DFT results

Ru(0001) (clean surface), reaction [C7H18NSi]* + Ru(EtCp)2 → EtCp* + [C7H18NSi]Ru(EtCp)* (Ru(EtCp)2 = bis(ethylcyclopentadienyl)ruthenium) at a full inhibitor layer of (diethylamino)trimethylsilane (bound by SiMe3(NEt2) → SiC7H18N* + ½ H2; 1.9 per nm²), supercell area of 1.57 nm² by rev-vdW-DF2//r2SCAN+rVV10 (remark: not checked against measurements; from a constrained structure, not a true saddle) -> transition-state energy (relative to the separated reactants) 4.71 eV, activation barrier (from the adsorbed state) 5.26 eV
amorphous Si3N4 with 4.3 NH2 and 4.3 NH per 100 Å² of surface, reaction [C8H18O3P]* + Mo(CO)6 → [C8H18O3P]Mo(CO)5* + CO at a full inhibitor layer of octylphosphonic acid (bound by OctPO3H2 + NH2* → PC8H18O3* + NH3; 4.3 per nm²), supercell area of 1.16 nm² by ωB97M-V//r2SCAN+rVV10 (remark: not checked against measurements; from a constrained structure, not a true saddle; its edge-sharing tetrahedra may be unusually reactive; one patch of a glass that a learned potential made; the slab has a lower form) -> transition-state energy (relative to the separated reactants) 3.79 eV, activation barrier (from the adsorbed state) 4.32 eV
a-SiO2 slab with 4.1 surface OH per nm², reaction O-H* + TiI4 → O-TiI3* + HI at a full inhibitor layer of (dimethylamino)trimethylsilane (bound by SiMe3(NMe2) + H* → SiC3H9* + C2H7N; 2.8 per nm²), supercell area of 1.45 nm² by HSE06-D3(BJ)//r2SCAN+rVV10 (remark: not checked against measurements; one patch of a glass that a learned potential made; the slab has a lower form) -> transition-state energy (relative to the separated reactants) 1.62 eV, activation barrier (from the adsorbed state) 2.33 eV, shift of the transition-state energy by the inhibitor (inhibited less uninhibited surface, each at its best site) 2.25 eV, reaction energy (from the separated reactants to the adsorbed products) 1.12 eV, reaction energy (from the separated reactants to the separated products) 1.24 eV
clean, unfunctionalized surface of amorphous Al2O3, reaction [C6H6N]* + HfCl4 → Cl* + [C6H6N]HfCl3 at a full inhibitor layer of aniline (bound by aniline → C6H6N* + H*; 2.7 per nm²), less one molecule per cell,, supercell area of 1.11 nm² by ωB97M-V//r2SCAN+rVV10 (remark: not checked against measurements; from a constrained structure, not a true saddle; one patch of a glass that a learned potential made; the products lie above the transition state) -> transition-state energy (relative to the separated reactants) -0.40 eV
wz-CoO(0001) with 5.7 bridging OH nm⁻², as a model of the native oxide on cobalt, reaction O-[C6H11]* + MoO2Cl2 → O-MoOCl2(O[C6H11])* at a full inhibitor layer of 3-hexyne (bound by hexyne + H* → C6H11*; 2.8 per nm²), less one molecule per cell,, supercell area of 1.40 nm² by HSE06-D3(BJ)//r2SCAN+rVV10 (remark: not checked against measurements; an unconfirmed saddle; its electronic state is in doubt) -> transition-state energy (relative to the separated reactants) 0.43 eV, activation barrier (from the adsorbed state) 2.49 eV
Mo(110) surface covered by half a monolayer of oxygen on triply coordinated sites in a (2×1) pattern, reaction MoO2Cl2 → MoO2Cl* + Cl* at a full inhibitor layer of (dimethylamino)trimethylsilane (bound by SiMe3(NMe2) → SiC3H9* + C2H6N*; 1.1 per nm²), less one molecule per cell,, supercell area of 1.82 nm² by rev-vdW-DF2//r2SCAN+rVV10 (remark: not checked against measurements; an unconfirmed saddle) -> transition-state energy (relative to the separated reactants) -1.87 eV, activation barrier (from the adsorbed state) 0.37 eV, shift of the transition-state energy by the inhibitor (inhibited less uninhibited surface, each at its best site) -0.17 eV
W(110) surface covered by half a monolayer of oxygen on triply coordinated sites in a (2×1) pattern, reaction [C4H9S]* + HfCl4 → Cl* + [C4H9S]HfCl3 at a full inhibitor layer of butanethiol (bound by BuSH → C4H9S* + ½ H2; 5.3 per nm²), supercell area of 1.70 nm² by r2SCAN+rVV10 (remark: not checked against measurements; from a constrained structure, not a true saddle) -> transition-state energy (relative to the separated reactants) 3.95 eV, activation barrier (from the adsorbed state) 4.36 eV
amorphous Si2N2O with 1.7 NH2, 3.4 OH and 3.4 NH per nm², reaction O-[C3H9Si]* + Hf(NMe2)4 → O-Hf(NMe2)3* + [C3H9Si]NMe2 (Hf(NMe2)4 = tetrakis(dimethylamido)hafnium) at a full inhibitor layer of (dimethylamino)trimethylsilane (bound by SiMe3(NMe2) + H* → SiC3H9* + C2H7N; 2.5 per nm²), less one molecule per cell,, 1.18 nm² cell by rev-vdW-DF2//r2SCAN+rVV10 (remark: not checked against measurements; from a constrained structure, not a true saddle; its edge-sharing tetrahedra may be unusually reactive; one patch of a glass that a learned potential made; the slab has a lower form) -> transition-state energy (relative to the separated reactants) 1.90 eV, activation barrier (from the adsorbed state) 2.65 eV
bare TiN(100), reaction [C3H5O]* + Ru(tmm)(CO)3 → [C3H5O]Ru(tmm)(CO)2* + CO (Ru(tmm)(CO)3 = tricarbonyl(trimethylenemethane)ruthenium) at a full inhibitor layer of acetone (bound by acetone → C3H5O* + ½ H2; 3.4 per nm²), less one molecule per cell,, 1.78 nm² cell by r2SCAN+rVV10 (remark: not checked against measurements) -> transition-state energy (relative to the separated reactants) 0.56 eV, activation barrier (from the adsorbed state) 1.46 eV, reaction energy (from the separated reactants to the adsorbed products) 0.12 eV, reaction energy (from the separated reactants to the separated products) 0.45 eV
hydroxylated (0001) face of hexagonal wurtzite ZnO with OH in bridging positions at 5.6 groups per nm², reaction SiMe3(NMe2) → SiMe3* + NMe2* (SiMe3(NMe2) = (dimethylamino)trimethylsilane), supercell area of 1.08 nm² by rev-vdW-DF2//r2SCAN+rVV10 (remark: r2SCAN+rVV10 missed its lab check on barriers; a lower path may exist; an unconfirmed saddle; the polar slab has an unscreened field; the saddle may be that of another motion) -> transition-state energy (relative to the separated reactants) -0.06 eV
a-HfO2 slab with 6.7 surface OH per nm², reaction [C6H4N3]* + HfCp(NMe2)3 → NMe2* + [C6H4N3]Hf(C5H5)(NMe2)2* (HfCp(NMe2)3 = (cyclopentadienyl)tris(dimethylamido)hafnium) at a full inhibitor layer of benzotriazole (bound by benzotriazole + OH* → C6H4N3* + H2O; 4.2 per nm²), supercell area of 1.19 nm² by optB88-vdW//r2SCAN+rVV10 (remark: not checked against measurements; a higher saddle may lie on the way; from a constrained structure, not a true saddle; one patch of a glass that a learned potential made) -> transition-state energy (relative to the separated reactants) 1.64 eV, activation barrier (from the adsorbed state) 2.83 eV
bare (110) face of RuO2, reaction HfCl4 → HfCl3* + Cl* at a full inhibitor layer of aniline (bound by aniline → C6H6N* + H*; 1.7 per nm²), supercell area of 1.18 nm² by rev-vdW-DF2//r2SCAN+rVV10 (remark: not checked against measurements; an unconfirmed saddle; its electronic state is in doubt; r2SCAN+rVV10's magnetism here may be an artefact; the inhibitors move aside, over an unknown barrier) -> transition-state energy (relative to the separated reactants) -2.60 eV, activation barrier (from the adsorbed state) -0.05 eV, shift of the transition-state energy by the inhibitor (inhibited less uninhibited surface, each at its best site) 0.38 eV